Calculations on Ge1 O8 Si2 Zr1 in P1 with MACE-MPA-0+D3(BJ) (machine-learned potential) yield a ΔHf of -2.71 eV atom⁻¹.
With PBEsol, we obtain for zirconium niobium nitride (Zr₂NbN₃) in P3̄m1 a ΔHf of -1.72 eV atom⁻¹.
With TPSS, we obtain for 3C-silicon carbide a ΔHf of -0.37 eV atom⁻¹. When it is measured, the formation enthalpy is -65.3 kJ/mol (β, cubic, 298 K).
With PBE+U, we obtain for magnesium vanadium manganese oxide (MgV₃Mn₄O₁₂) in R3̄ a ΔHf of -2.25 eV atom⁻¹.
With r2SCAN, we obtain for Ge5 Si5 Sn2 in P3m1 a ΔHf of 0.08 eV atom⁻¹.
With PET-OMAD-S (machine-learned potential), we obtain for tin indium telluride (SnIn₂Te₄) in I4̄m2 a ΔHf of -0.18 eV atom⁻¹.
With PET-OMat-S (machine-learned potential), we obtain for Ga2 Se1 Te1 in P3m1 (remark: doubtful: it includes the strain energy of another functional's geometry) a ΔHf of -0.44 eV atom⁻¹.
With PBE, we obtain for rubidium zirconium platinum bromide (Rb₄ZrPtBr₁₂) in P3̄m1 a ΔHf of -1.45 eV atom⁻¹.
Calculations on intermetallic NiFe in R3̄m with LDA yield a ΔHf of 0.01 eV atom⁻¹.
With MACE-MPA-0 (machine-learned potential), we obtain for magnesium zinc tin oxide (MgZnSn₂O₆) in Cm a ΔHf of -1.92 eV atom⁻¹.
With PET-OMat-S (machine-learned potential), we obtain for titanium molybdenum chromium nitride (Ti₂Mo₅CrN₈) in P3m1 a ΔHf of -0.74 eV atom⁻¹.
Calculations on D022 TiAl3 in I4/mmm with PBEsol yield a ΔHf of -0.41 eV atom⁻¹. In experiments on it, the formation enthalpy is -34 kcal/mol.
With r2SCAN, we obtain for silver cadmium aluminum telluride (AgCd₂AlTe₄) in P1 a ΔHf of -0.47 eV atom⁻¹.
Calculations on B1 Ga1 In1 P3 in P3m1 with PBEsol yield a ΔHf of -0.03 eV atom⁻¹.
With rSCAN, we obtain for intermetallic NiAuCo₂In₂ in P3m1 (remark: doubtful: it includes the strain energy of another functional's geometry) a ΔHf of 0.09 eV atom⁻¹.
With MACE-MPA-0 (machine-learned potential), we obtain for tin silicide (SnSi₃) in R3m a ΔHf of 0.12 eV atom⁻¹.